| formula | space group | method | result |
|---|---|---|---|
| Bi2OF3 | Pn-3m, #224 | r²SCAN+rVV10 | Drude plasma frequency for E ∥ a 3.15 eV; b-axis plasma frequency 3.15 eV; plasma frequency along the c axis 3.15 eV; ωp (maximum over directions) 3.15 eV |
| Ta2V4O9 | P3c1, #158 | r²SCAN+U | mass density 7.06 g/cm^3; formation energy ΔEcp relative to the most competing phases 20 meV/atom |
| AgFeV2O7 | P-1 | Boltzmann equation in r²SCAN+U | κC/(κP + κC) at T = 300 K (r2SCAN+U phonon BTE) 36.52 %; average frequency-normalised phonon broadening at 300 K from r2SCAN+U Boltzmann transport calculations 4.44 % |
| Ga8Ge2As8H9Cl8F | P3m1, #156 | r²SCAN with independent particles and HSE06's gap, at long wavelengths | Δn(ω→0) in the IPA 0.459; long-wavelength refractive index (IPA) 2.33 |
| Cu6AgZn6 | I4/mmm | r2SCAN | cell volume per atom 12.8 Å3/atom |
| AuGaS2 | Ibam, #72 | r²SCANh, of the electrons alone, at long wavelengths | birefringence 0.580; refr. index 2.444 |
| PbCdTe2 | I-42d, #122 | HSE06 | theoretical bandgap energy 1.64 eV |
| BeAl2GeN4 | Pmn21 | HSE06 | theoretical smallest direct band-gap energy Eg,dir 5.27 eV; theoretical Eg^SOC 5.27 eV; mass density 4.06 g/cm^3; formation energy ΔEcp relative to the most competing phases 21 meV/atom |